With ωB97M-V/SMD//B3LYP-D4, we obtain for the first intermediate in the aqueous oxidation of the In-P bond of InCl2(H2O)-PH2 (a cluster model of InP) by H2O2 (3 further explicit waters, etchant at 1 mol/L, multistep oxidation; at this point: with the bond whole and no new group other than water on the metal) a In-P Wiberg bond order (bond to the leaving group) of 0.47, an intrinsic atomic orbital charge on the central In of 1.22 e and an intrinsic atomic orbital charge on the leaving P of 0.21 e.